| Crystal | Space group | Case | Method | Remark | Density of states within about 0.4 eV of the Fermi level [states/eV per atom] |
|---|---|---|---|---|---|
| RhCu2 | No. 164 | silver incorporated on the rhodium sublattice, 1 in 9 | r2SCAN | - | 0.667 |
| TaPd12Sn3 | No. 123 | antimony incorporated on the tin sublattice (site 2 of 2), 1 in 6 | PBEsol | - | 0.351 |
| Sc2AsO | No. 166 | silicon incorporated on the arsenic sublattice, 1 in 7 | HSE06 | - | 0.299 |
| TiWNiCu | No. 99 | zirconium incorporated on the titanium sublattice, 12.5% Zr | PBEsol | doubtful: the average over energy may be far from the value at the Fermi level itself, and can even change the other way | 0.906 |
| Cu3In | No. 194 | - | WC | - | 0.313 |
| La2Ni4GeP3 | No. 35 | selenium incorporated on the phosphorus sublattice (site 3 of 3), 1 in 9 | r2SCAN | - | 0.556 |
| Ba5Au2Ga | No. 140 | - | r2SCAN+D4+SOC | - | 0.972 |
| Cu3AsTe4 | Pmn21 | - | PBEsol | - | 0.440 |